First-principles data

Zr on La's site next to interstitial O in hexagonal La2O3 (P-3m1) (charge +2, spin 1/2, about C1 symmetry, nucleus: La with 7 O at 2.34 to 2.74 Å, 4.76 Å from the atom with the most spin) was studied in HSE06 (remark: the isotropic part lacks core polarization), where its isotropic hyperfine constant a_iso of ¹³⁹La equals 10.6 MHz and its anisotropic HF constant b of ¹³⁹La (defined by A∥ = a + 2b) equals 3.55 MHz.

The N-La pair (N_O–La_Zr) in ordered Hf0.5Zr0.5O2 (Pc, monoclinic) (polar orthorhombic phase, Hf and Zr in alternate (001) planes, charge +1, spin 1/2, on the O site with 2 Hf and 2 Zr at a mean 2.19 Å, about C1 symmetry, nucleus: La with 7 O at 2.26 to 2.73 Å and 1 N at 2.67 Å, part of the defect, 2.67 Å from the atom with the most spin) was studied in r2SCAN on HSE06 geometries (remark: the isotropic part lacks core polarization), where its isotropic hyperfine constant a_iso of ¹³⁹La equals -11.5 MHz and its anisotropic HF constant b of ¹³⁹La (defined by A∥ = a + 2b) equals -2.96 MHz.